At the r²SCAN+rVV10 level, HfPd15Sn4 (space group P4/mmm) shows a shear modulus of elasticity of 72 GPa and an elastic modulus (E) of 190 GPa.